Computed values

compound  space group  case  functional  remark  result
YAl3N4  Cm  Mo on Al's site, an ordered alloy, on the 2a site with 4 N neighbours at a mean 1.95 Å  HSE06  -  E<sub>ZPL</sub> (hole capture, initial charge +1) 2.06 eV; Franck–Condon relaxation energy on hole trapping by the +1 charge state 1.23 eV; mean energy of the phonons coupled to hole capture by a centre of charge +1 58 meV; crossing-point barrier for nonradiative multiphonon hole capture by the center in charge state +1 0.14 eV; emission peak energy for radiative hole capture in charge state +1 0.83 eV; free-to-bound emission linewidth at 300 K (hole capture in charge state +1) 0.70 eV
hydroxylated ZrO<sub>2</sub>(-111) in the monoclinic phase, with 4.5 bridging OH/nm²  -  tricarbonyl(trimethylenemethane)ruthenium adsorbed on a full inhibitor layer of butanethiol (bound by BuSH + OH* → C4H9S* + H2O; 3.0 per nm²), 1.33 nm² cell  r2SCAN+rVV10  not checked against measurements; includes a rearrangement of the surface  energy of molecular adsorption, with negative values meaning bound -0.83 eV
Mo in place of one W atom in the top plane of the W(110) surface  -  -  rev-vdW-DF2  this method missed its lab check on pure metals  E<sub>f</sub>(Mo_W) with respect to solid Mo and W -0.18 eV; solute segregation energy (zero at the corresponding site 4.4 Å deep, negative where this site is more stable) -0.15 eV
Ga-Zn-O in the amorphous phase (Ga:Zn at. ratio 1:1)  -  Ga atom (bonded to 4 O; 3.72 Å from the defect) at an O vacancy holding one H (charge +1; as H on metal; the missing O was bonded to 2 Ga and 1 Zn; nearest metals Zn at 1.9 Å, Ga at 2.1 Å, Ga at 2.2 Å, Ga at 3.2 Å and Zn at 3.2 Å)  r2SCAN  such values missed their lab check; a learned potential made the glass  ⁷¹Ga C_Q 14.7 MHz; asymmetry η<sub>Q</sub> of the quadrupole coupling tensor 0.75
SiGe (F-43m) with Tl on 6.25% of the Ge sites (1.5×10²¹ cm⁻³)  -  ordered alloy, periodic array of neutral dopants, at the undoped r2SCAN lattice, no spin-orbit coupling  r2SCAN  not checked against measurements  height of the valence-band maximum (VBM) above the Fermi energy 0.404 eV; energy difference between the conduction band edge and the Fermi level (E<sub>c</sub> − E<sub>F</sub>) 0.983 eV
Si(100) 2×1 with both atoms of every dimer bearing one H  -  etch step (*Si)2(*SiH)Si(OH) + H2O(g) + H2O(g) → (*Si)2Si(OH)2 + *SiH2 + H2O(g) (H2O breaking the Si-Si dimer bond, with a second H2O as the proton's relay), 1.18 nm² cell  transition-state theory on HSE06-D3(BJ)//r2SCAN+rVV10  r2SCAN+rVV10 missed its lab check on barriers  log10 of the first-order rate constant in s⁻¹ for reaction of the adsorbed reactant at 25 °C -9.0; log10 of the first-order rate constant in s⁻¹ for reaction of the adsorbed reactant at 250 °C -0.4; log10 of the first-order rate constant in s⁻¹ for reaction of the adsorbed reactant at 600 °C 4.2
an adlayer of AlF on Ir(111)  -  1.03 nm² cell  harmonic free energies on rev-vdW-DF2  not checked against measurements; rough, and ignores reactions  θ<sub>eq</sub>(200 °C, 10 Pa AlF) 14.5 per nm²; θ<sub>eq</sub>(300 °C, 10 Pa AlF) 13.6 per nm²; θ<sub>eq</sub>(400 °C, 10 Pa AlF) 11.6 per nm²
hydroxyl-terminated monoclinic HfO<sub>2</sub>(-111) with 2.3 terminal and 2.3 bridged OH per nm²  -  band of the bend of OH bonded to Hf (the higher in wavenumber of 2 such; one mode per cell) at the reacting site after the step O-H* + HfI4 → O-HfI3* + HI, 1.3 nm² cell  rev-vdW-DF2  such values missed their lab check in r2SCAN+rVV10; the product may have lower forms  harmonic vibrational wavenumber ν̃ 696 cm⁻¹